Computed values

RPBE//r²SCAN+rVV10 run on fluorinated m-HfO2(-111), F areal density 18.3 × 10¹⁴ cm⁻², ligand transfer F* + Al(CH3)3 → CH3* + AlF(CH3)2, which hands CH3 to a top Hf atom (originally bonded to 5 F and 3 O; already with 2 CH3 in place of as many F), 1.31 nm² cell (remark: not checked against measurements; a surface atom is also pulled from its site; the starting surface has a lower form; the surface is metastable, as it has a lower form) finished: reaction energy (from the separated reactants to the separated products) = -0.40 eV, reaction energy (from the separated reactants to the adsorbed products, before desorption) = -1.06 eV, desorption energy of the gaseous product = 0.66 eV
HSE06 run on 4H-silicon carbide, B–Ga defect pair (BSi–GaSi), 4H polytype, charge -1, spin 1/2, on the hexagonal site of Si and the hexagonal site of Si, about C1 symmetry, nucleus: C with 1 B at 1.67 Å, 2 Si at 1.89 Å and 1 Ga at 2.15 Å, with the most spin finished: principal ¹³C hyperfine value (smallest in size) = -0.65 MHz, principal ¹³C hyperfine value (middle in size) = -0.93 MHz, principal ¹³C hyperfine value (largest in size) = 111 MHz, core-polarization part of the isotropic ¹³C hyperfine coupling = -43.1 MHz
r²SCAN on r²SCAN+rVV10 geometries run on amorphous Hf2Si2O5N2, one He atom (remark: not checked against measurements; a learned potential made the glass; in some cells a structure isn't fully relaxed) finished: barrier to diffusion (highest point of the easiest path through the glass, relative to the lowest site, median over 5 cells) = 0.86 eV
optB88-vdW//rev-vdW-DF2 run on atomic N adsorbed on Al/Co-terminated CoAl(110) precovered with 3.3 I per nm², 0.91 nm² cell (remark: the same calculation in rev-vdW-DF2 missed its lab check on clean surfaces) finished: formation energy (against NH3(g) and H2(g)) = 0.17 eV, change in adsorption energy from the clean surface (positive if weaker) = 0.16 eV